DFT results

compound  symmetry  system  method  remark  theoretical band gap [eV]  measured
ordered Sc0.75Al0.25N  I4/mmm, tetragonal  under biaxial strain of +1% in the (001) plane, other dimensions fixed  vdW-DF-cx  -  0.35  -
RbAgSe  P63/mmc, hexagonal  at the lattice parameters of RbAgS  GGA-PBEsol  doubtful: the gap is so narrow that the bands may be crossed or inverted  0.14  -
Sn2Ge3S2Te3  Cm, monoclinic  uniaxial strain ∥ [100]: +1%  HSE  -  0.73  -
Al2TeSe4  I4/m, tetragonal  at p = 1.5 GPa  DD-PBE0  -  2.05  -
KF  Fm-3m, cubic  -  r²SCAN  -  6.91  band gap = 11.0 eV (rock-salt, approximate)
Rb2PdF3Br  Amm2  -  r²SCAN+SOC  -  1.65  -
Li2CuVS3Se  Cm, monoclinic  -  AM05  -  1.17  -
CuInBi  P63mc, hexagonal  at the lattice parameters of AuInBi  GGA-PBEsol  -  0.00  -
SrMg2Se3  Immm, orthorhombic  -  DD-r²SCANH  -  3.44  -
h-BN  P63/mmc  -  DFT-LDA  -  3.99  band gap = 6.4 eV (hexagonal, approximate)
MgCd2ZnSe4  Pm, monoclinic  at p = 1 GPa  r²SCAN+D3(BJ)  -  1.66  -
CdGa2Se2Te2  C2, monoclinic  at the lattice parameters of MgGa2Se2Te2  r²SCAN  -  1.57  -
NbRh3Ga2  P4/mmm, tetragonal  -  HSE  -  0.00  -
HfTaSe2Te2  P2/m, monoclinic  -  rev-vdW-DF2  -  0.00  -
YRuZn2  I4/mmm, tetragonal  -  HSEsol  -  0.00  -
ZnS  P3m1, trigonal  +3.6% [0001]/[1-100] shear strain  HSE  -  3.35  unstrained ZnS (sphalerite, F-43m): band gap = 3.6 eV (at Γ)
InGa6P4Sb3  Cm, monoclinic  -  B1WC  -  0.76  -
In4P3Bi  P-43m  -  r²SCANh  -  0.34  -
La3In2Ge  P-3m1  -  HSE  -  0.00  -
Pb2SiO4  I4/mmm  -  r²SCAN  -  1.66  -
ordered Sn0.4Si0.3Ge0.3  Cm, monoclinic  -  HSE  -  0.51  -
ordered Ca0.25Sr0.75S  P4/mmm, tetragonal  (100)-plane biaxial strain: +1.5%  HSE  -  3.42  -
SnPb2SiO8  P2/m, monoclinic  -  PBE0  -  2.33  -
HfAg3S4  P-43m  -  HISS  -  0.00  -
Bi2S3  R-3c, rhombohedral  -  rSCAN  -  1.41  Bi2S3 (orthorhombic, Pnma): band gap = 1.3 eV
ScCuSi  P63/mmc  -  HSE  -  0.00  -
CoPdAg2In  P3m1, trigonal  under biaxial strain of +2.4% in the (0001) plane, other dimensions fixed  PBEsol+DMFT  -  0.00  -
InGaAl2Sb2As2  Cm, monoclinic  uniaxial strain ∥ [010]: +3.6%  WC  -  0.26  -
NaLiTiF6  P312, trigonal  -  WC  -  4.91  -
Ta5NbN6  Imm2  -  HSE  -  0.00  -
YAlO3  Imma, orthorhombic  uniaxial strain ∥ [100]: -3%  HSE  -  5.98  -
PdCaF6  R-3, rhombohedral  -  GW (G₀W₀@r²SCAN)  -  6.12  -